Zr single atom on defective free-standing 1H-MoTe₂ monolayer with one missing Mo atom by RPBE on r2SCAN+rVV10 geometries (remark: the same calculation in r2SCAN+rVV10 missed its lab check) -> binding energy at the most stable site, relative to the free atom (positive = bound) 10.13 eV, relative energy of the permeation transition state (reference: isolated atom) -3.78 eV, energy at the most stable site relative to an adatom on the pristine sheet -8.36 eV, energy change from an adatom on the pristine sheet to the transition state for crossing the sheet -2.01 eV
H₃PO₄-induced splitting of Zr(OH)₃-OZr(OH)₃ (ZrO₂ model cluster) at its Zr–O bond under aqueous conditions, 1 further explicit water, 1 mol/L etchant, metal-first pathway (the new group binds the metal first) by LC-ωPBE-D3(BJ)/SMD//B3LYP-D4 (remark: this method missed its lab check; includes the metal's uptake of water; the metal may hold too few waters; forms with a further bridge, which can be much lower, were left out) -> G_rel of the 4th TS (Zr–O bond-breaking step, 25 °C, separated reactants as reference) -64.7 kJ mol⁻¹, relative Gibbs energy of the post-reaction complex (25 °C, separated reactants as zero) -72.6 kJ mol⁻¹
ZrHfO₄ (space group Pc), (Ti_Hf–La_Hf) defect complex, polar orthorhombic phase, Hf and Zr in alternate (001) planes, charge 0, spin 1/2, about C1 symmetry, nucleus: Zr with 7 O at 2.03 to 2.29 Å, 2.26 Å from the atom with the most spin by hybrid DFT (HSE06) (remark: hardly checked against measurements for such a metal; a lower, rearranged state exists; the isotropic part is numerically unsure by about 3 MHz; the isotropic part lacks core polarization) -> ⁹¹Zr Fermi contact term A_iso 6.26 MHz
the gas-phase silylation Ta(CH3O)5 + Si2H6 → Ta(CH3O)4(SiH3) + SiH3OCH3 by ωB97M-V//ωB97X-D3(BJ) (remark: not checked against measurements) -> activation enthalpy at 298 K relative to the separated reactants on the singlet surface 75.1 kJ mol⁻¹
gaseous SH(NMe2), name: (dimethylamido)hydridosulfur by G0W0@ωB97X-D3(BJ)//ωB97X-D3(BJ) -> negative of the energy of occupied level 7 relative to vacuum, counted from the highest, degenerate levels grouped 16.1 eV, negative of the energy of occupied level 8 relative to vacuum, counted from the highest, degenerate levels grouped 16.6 eV, negative of the energy of occupied level 9 relative to vacuum, counted from the highest, degenerate levels grouped 20.0 eV
gaseous Ge(NH2)2, name: diamidogermanium by binary-encounter-Bethe (BEB) theory on G0W0 levels//ωB97X-D3(BJ) (remark: not checked against measurements) -> E(σ_max) for electron-impact ionization 68 eV
inward sulfur diffusion at WSi₂(112) (tetragonal phase, Si-terminated), 1.2 S atoms/nm², from the lowest-energy site within 2.15 Å below the surface to the lowest-energy site at a depth of 2.15–4.3 Å by BEEF-vdW on rescaled rev-vdW-DF2 geometries (remark: not checked against measurements; metastable, as a structure with a displaced host atom lies over 1 eV lower; a lower route may have been missed; the saddle leads to a state with a displaced host atom; not the effective barrier, as the route passes a lower minimum that would trap the atom) -> saddle-point energy relative to the initial site, ZPE not included 2.24 eV
pair of (001) TiN electrodes separated by amorphous HfO₂ and amorphous SiO₂ (stack enriched in O by 1.7 atoms/nm²), O vacancy (2.0 Å into the amorphous SiO2 from the electrode's outer plane; nearest its centre are Si at 1.1 Å, Ti at 1.9 Å and O at 2.2 Å) in a stack by PBEsol on r2SCAN geometries (remark: atoms' shifts narrowly missed their lab check; one small model of the interface; the stack has a lower, rebuilt form) -> Si 2p ΔBE due to the defect (initial state, single atom, r = 1.1 Å from the defect centre) -0.72 eV, Ti 2p ΔBE due to the defect (initial state, single atom, r = 1.9 Å from the defect centre) -0.36 eV, O 1s ΔBE due to the defect (initial state, single atom, r = 2.2 Å from the defect centre) -0.50 eV, initial-state contribution to the defect-induced O 1s binding-energy shift ΔE_B, averaged over 2 atoms at a distance of 2.4 Å from the defect center -0.48 eV, N 1s ΔBE due to the defect (initial state, single atom, r = 2.8 Å from the defect centre) 0.08 eV, N 1s ΔBE due to the defect (initial state, single atom, r = 2.9 Å from the defect centre) 0.10 eV
O vacancy with added H near the interface of SiO₂ on the polar faces of GaN, 1.2 Å from the Ga-face GaN (0001) interface (interface 1) into the amorphous SiO₂ by DFT (r2SCAN) (remark: one site in one model; the passivant doesn't stay bonded at the defect; includes a wider rearrangement of the stack; not checked against measurements) -> binding energy of H referenced to interstitial H (3.9 Å into the amorphous SiO₂), Fermi energy at the VBM of GaN, positive = bound -1.06 eV
4H-SiC, Ir_Si defect, 4H polytype, charge 0, spin 1/2, on the hexagonal site of Si, about Cs symmetry, nucleus: Ir with 4 C at 1.99 to 2.05 Å, part of the defect and with the most spin by PBEsol on HSE06 geometries (remark: transition-metal guests' couplings missed their lab check; much of the isotropic part may be the PAW potential's error; the PAW potential made test molecules' isotropic parts too large; the orbital term is left out, and may be large; the isotropic part lacks core polarization) -> Fermi contact hyperfine coupling of ¹⁹³Ir -12.5 MHz
Sb-for-Si substitution at the NiSi₂(111)/3C-SiC(111) coincidence-lattice interface with Si/Si terminations, 1.13 nm² of interface per solute atom, surface cell ratio 9:13, relative rotation 13.9°, residual SiC strain 2.9% / 2.9% by DFT (PBEsol) (remark: the same calculation in r2SCAN missed its lab check; an idealized interface, with no sites tried inside the SiC; the conductor would break within itself first; includes a transfer of charge that parted faces wouldn't have) -> Rice-Wang ΔW_sep per solute, solute retained on the cleaved SiC surface (< 0 embrittling) -2.57 eV
reaction Al(C2H5)(dmap)* → Al(dmap)* + C2H5* on Al/Cu-terminated θ-CuAl2(101), dmap: 1-dimethylamino-2-propoxide by optB88-vdW//rev-vdW-DF2 (remark: the same calculation in rev-vdW-DF2 missed its lab check) -> transition-state energy relative to the adsorbed reactant 1.00 eV
the aqueous conversion of [Cd(C3H2O4)(OH)(H2O)3]⁻ (distorted trigonal bipyramidal, singlet, ligand bound by 1 carboxyl O) to [Cd(C3H2O4)(OH)(H2O)]⁻ (tetrahedral, singlet, ligand bound by 2 carboxyl O), balanced by liquid water; ligand, in any protonation state: malonate by ωB97M-V/SMD//B3LYP-D4 with no outer waters (remark: not checked against measurements) -> standard Gibbs free energy change at 25 °C -15.3 kJ mol⁻¹
B-O bond-breaking reaction in wet etching of borosilicate glass (modeled as a B(OH)₂-OSi(OH)₃ cluster) by aqueous OH⁻, with 4 extra explicit water molecules and 1 M etchant, via an associative route by r2SCAN-D4/SMD//B3LYP-D4 (remark: this method missed its lab check; the change with temperature is unreliable) -> log10 of the Eyring rate constant per bond (s⁻¹) at 80 °C and 1 M etchant 7.1
AlHF_ads → AlH_ads + F_ads on aluminum-terminated NiAl(100) by r2SCAN+rVV10//rev-vdW-DF2 (remark: this method puts whole depositions too far uphill) -> reaction energy for separately adsorbed reactants and products -0.27 eV
ZnTe, Si_Te defect, q = -2, without phonon-carrier scattering by HSE06 (partly with r2SCAN force constants) + T-matrix and Boltzmann transport (remark: the same calculation in r2SCAN missed its lab check on dopants that give free carriers; the defect's scattering is probably a little low; the change in the bonds probably reaches beyond the atoms calculated) -> concentration of defects at which the phonon thermal conductivity at 300 K falls by 10% 2.9e+19 cm^-3, concentration of defects at which the phonon thermal conductivity at 300 K falls by 50% 4.2e+20 cm^-3
IrSi (space group Pnma), interstitial antimony (Sbᵢ) diffusion, b is the shortest and c the longest lattice vector by DFT (r2SCAN) (remark: not checked against measurements) -> diffusion barrier along [010] 2.86 eV, 3D migration barrier 3.15 eV, transition-state solution energy of Sb, highest saddle, vs. elemental bulk Sb 5.76 eV
added bromine atom in amorphous Ru₅₀Ta₅₀, mean over configurations, highest saddle point along the easiest infinite (percolating) pathway by DFT (r2SCAN) (remark: a learned potential made the glass) -> Br–host nearest-neighbor distance 2.37 Å, coordination of Br 7
bare InP(110), S atom (in SH; bonded to H, and to In of the surface) of the adsorbed product of the step H2S → SH* + H* (H2S dissociates at a bond to H), coverage 0.68 per nm² by r2SCAN+rVV10 (remark: the product may have lower forms) -> bond length d(S-H) 1.35 Å, S–In bond length to the surface 2.43 Å, height above the topmost non-hydrogen atom of the adsorbate-free surface 1.9 Å
CaAl₄ (space group I4/mmm), rearranged configuration of N initially on the Al site, starting from the Al site at Wyckoff position 4d by DFT (r2SCAN) (remark: a host atom left its site as it relaxed) -> relaxation volume V_rel calculated with a supercell of 180 lattice sites -16.3 Å³, shortest defect–Al distance 1.88 Å, distance between the N defect atom and the centre of its original site 1.46 Å
low-cristobalite SiO₂(101) (single-silanol coverage: 4.9 nm⁻²), band of the bend of OH bonded to Si (mixed with the Si-O stretch of OH bonded to Si; motion of the slab's own bonds; the lower in wavenumber of 2 such; one mode per cell) at the reacting site before the step O-SiMe3* + MoO2Cl2 → O-MoO2Cl* + SiMe3Cl (earlier: SiMe3(NMe2) binds at O-H and loses NMe2 as HNMe2), lateral cell size 1.6 nm² by r2SCAN+rVV10 (remark: such values missed their lab check in r2SCAN+rVV10) -> ω_harm 885 cm⁻¹
bare (111)-oriented gold surface, ordered monolayer of the carboxylic acid C12H24O2 (R-COOH → RCOO* + ½ H2, R = undecyl), coverage 4.58 molecules nm⁻², 1 per surface cell by BEEF-vdW on rev-vdW-DF2 geometries (remark: this kind of calculation missed its lab check; such changes were mostly too negative; without the herringbone reconstruction) -> work function change upon coating -0.54 eV
gaseous FeI2, name: iron diiodide by G0W0@ωB97X-D3(BJ)//ωB97X-D3(BJ) (remark: not checked against measurements) -> negative of the energy of occupied level 1 relative to vacuum, counted from the highest, degenerate levels grouped 9.8 eV, negative of the energy of occupied level 2 relative to vacuum, counted from the highest, degenerate levels grouped 10.1 eV, negative of the energy of occupied level 3 relative to vacuum, counted from the highest, degenerate levels grouped 10.2 eV, negative of the energy of occupied level 4 relative to vacuum, counted from the highest, degenerate levels grouped 10.3 eV, negative of the energy of occupied level 5 relative to vacuum, counted from the highest, degenerate levels grouped 10.3 eV, negative of the energy of occupied level 6 relative to vacuum, counted from the highest, degenerate levels grouped 10.8 eV
a-InGaZnO (In:Ga:Zn = 1:3:6), O atom (bonded to 4 Zn; 3.28 Å from the defect) at an O vacancy with one H 2.4 Å away (charge -1; as H on metal; the missing O was bonded to 2 In, 1 Ga and 1 Zn; the metals nearest to the vacant site are In at 1.7 Å, Ga at 1.9 Å, Zn at 2.3 Å, In at 2.6 Å and Zn at 3.4 Å) by DFT (r2SCAN) (remark: not checked against measurements; a learned potential made the glass; it may ionize in a larger cell; metals trap two of the electrons, and in HSE06 such forms are almost never as stable as charge +1; without the cell's charged background, about 0.2 eV higher per unit of positive charge; with the core hole its sign may differ) -> ΔE_B(O 1s, initial state) with respect to the pristine-film O average 0.37 eV, initial-state contribution to the O 1s binding energy shift, referenced to the same atom with no defect present 0.33 eV
a Ge dangling bond (backed by two Ge and one O) with Sb in place of the Ge near the interface of HfO2 on Ge(001), 0.3 Å into the Ge from interface 2, the lower (001) face of Ge against HfO2 by HISS (remark: one site in one model; the same calculation in HSE06 missed its lab check) -> (0/-1) charge transition level above the Ge VBM 0.93 eV
nitrogen on the oxygen site with added hydrogen near the interface of a-HfO₂ on a-In₂O₃, at a depth of 5.5 Å in amorphous In₂O₃ from interface 1 by DFT (r2SCAN) (remark: one site in one model; includes a wider rearrangement of the stack; an unsure charge correction; the passivant doesn't stay bonded at the defect; a nearby site is lower; a lower state of another sort isn't counted; not checked against measurements) -> E_b(H) at constant q = +5 (vs. free H atom, E_b > 0 means bound) 2.32 eV
gaseous TeH(iPr), name: hydrido(isopropyl)tellurium by G0W0@ωB97X-D3(BJ)//ωB97X-D3(BJ) (remark: not checked against measurements) -> negative of the energy of occupied level 8 relative to vacuum, counted from the highest, degenerate levels grouped 15.3 eV, negative of the energy of occupied level 9 relative to vacuum, counted from the highest, degenerate levels grouped 15.9 eV, negative of the energy of occupied level 10 relative to vacuum, counted from the highest, degenerate levels grouped 18.6 eV, negative of the energy of occupied level 11 relative to vacuum, counted from the highest, degenerate levels grouped 20.3 eV, negative of the energy of occupied level 12 relative to vacuum, counted from the highest, degenerate levels grouped 22.7 eV, negative of the energy of occupied level 13 relative to vacuum, counted from the highest, degenerate levels grouped 25.3 eV
Si(001) 2x1 (rest of the surface covered with H), reaction In(CH3)3(g) → In(CH3)2* + CH3* (dissociative adsorption) at the two atoms of one dimer (bare Si and bare Si), periodic cell with a 2.36 nm² cross section by r2SCAN+rVV10 -> change in the supercell dipole normal to the surface (positive outward), products adsorbed vs. before the step 0.32 e Å
HCOOH/Ir(211) precovered with hfac at a density of 1.6 nm⁻², 1.82 nm² cell, hfac: hexafluoroacetylacetonate by optB88-vdW//rev-vdW-DF2 (remark: the same calculation in rev-vdW-DF2 missed its lab check on clean surfaces; the clean surface's cell may differ in width) -> coverage-induced change in adsorption energy from the clean surface (positive if weaker) -0.32 eV
a bilayer of GaSe-type GaInSe2 (Se-Ga-In-Se from the bottom) on ZrSe2 in AbC CaaC stacking, sites lettered from the bottom, anions in capitals, strained to a common lattice by DFT (LDA) (remark: not checked against measurements) -> energy relative to AbC AbbA stacking 85.21 meV per unit cell, interlayer spacing d (between the facing atomic planes) 3.605 Å, potential step (top vacuum minus bottom vacuum) -70.7 mV
subsurface interstitial N under the Al/Ru-terminated RuAl(110) surface, the most weakly bound atom of an adsorbed layer of 5.3 N atoms/nm² (4 per cell), with the others left on the surface, most stable site up to 2.15 Å deep by RPBE on rescaled rev-vdW-DF2 geometries (remark: the same calculation in rev-vdW-DF2 missed its lab check on pure metals) -> E_rel with respect to N_ads 1.13 eV
MgO, C_O defect, total magnetization (μB): 0 for q = +4, 1 for q = +3 by HISS (remark: it has rearranged away from the named sites; one charge is never the lowest (negative U); an unsure charge correction) -> ΔQ in the one-dimensional configuration coordinate diagram (+4/+3) 4.27 amu^½ Å, maximum atomic displacement between charge states +4 and +3 0.53 Å